DFT results

Q: What does PET-OMAD-S (machine-learned potential) give for Pd1 Se1 Te1 (No. 156)?
A: The alloy formation enthalpy from the P-3m1 parent compounds PdTe2 and PdSe2 is -1.746 meV/atom.